We ran r2SCAN on a neutral vacant magnesium site (site 1 of 3) in InRh4Mg5 in P4/mmm (40-atom host supercell) and found that its density of states within about 0.4 eV of the Fermi level is 0.574 states/eV per atom.
We ran vdW-DF2 on Bi5La3Mg in P63/mcm and found that its density of states within about 0.4 eV of the Fermi level is 0.622 states/eV per atom.
We ran r2SCAN on a neutral vacant palladium site (site 2 of 4) in Pd9ZrY2 in P4/mmm (24-atom host supercell) and found that its density of states within about 0.4 eV of the Fermi level is 0.282 states/eV per atom.
When In4PtMg in I4/mcm is calculated with AM05, the density of states within about 0.4 eV of the Fermi level is 0.380 states/eV per atom.